[r²SCAN, static, by perturbation theory] Sb2O3 (R32): powder average of the second-order non-linear coefficient d at zero frequency = 0.98 pm/V, max. static d_eff (all polarizations parallel) = 1.42 pm/V
[r²SCAN, static, by perturbation theory] BeMoO4 (I-4): powder average of the second-order non-linear coefficient d at zero frequency = 1.71 pm/V, max. static d_eff (all polarizations parallel) = 2.34 pm/V